Simulation summary

Mo substituting for Si at the asymmetric 60° grain boundary (-9 3 4)/(-5 -1 20) in C11b MoSi2, 3.32 antisite defects per nm², lowest-energy structure found by PBEsol (remark: not checked against measurements) → segregation energy from a substitutional site in bulk MoSi2 (negative if bound) (mean per antisite atom) -3.43 eV